DFT-HSE06 predicts that a neutral vacancy on the platinum sublattice (site 4 of 4) in Sn2Pt9Sc (P4/mmm) (24-atom supercell, referenced to the pure elements) (remark: doubtful: it includes the strain energy of another functional's geometry) has an energy of formation of 1.5 eV. DFT-r2SCAN gives an isolated sheet of CoAuF6 a maximum local spin moment of 2.996 μB.